| Compound | Space group | System | Method | Distance between Au and its nearest neighbor N in the +2 charge state [Å] | Displacement of Au from the lattice site in charge state +2 [Å] | Distance between Au and its nearest neighbor N in the 0 charge state [Å] | Displacement of Au from the lattice site in charge state 0 [Å] | Distance between Au and its nearest neighbor N in the -2 charge state [Å] | Displacement of Au from the lattice site in charge state -2 [Å] |
|---|---|---|---|---|---|---|---|---|---|
| YAl3N4 | Cm | Au on Y's site, an ordered alloy | r²SCAN | 2.02 | 0.89 | 2.12 | 0.16 | 2.09 | 0.55 |